Simulation summary

crystal & space group & system & method & result \\
\hline
L10 AuCu & - & - & MVS & electronic density of states near the Fermi level (within about 0.4 eV) 0.276 states/eV per atom \\
Ru1 Ti4(11-20) & R-3m, rhombohedral & 6.6 Å thick film & PBEsol & work function Φ 4.4 eV \\
Ga1 Sb2 Zr6 & P-62m, hexagonal & - & HISS & electronic density of states near the Fermi level (within about 0.4 eV) 0.291 states/eV per atom \\
Au4 Ba3 Pd4 Ru1 & P2, monoclinic & - & HSE06 & formation energy from the elements -0.4 eV per atom \\